hexagonal In2Co in P6222, at 7.5 GPa by r2SCAN+SOC (remark: doubtful: it includes the strain energy of another functional's geometry) => enthalpy relative to the Fddd phase 8.660 meV atom⁻¹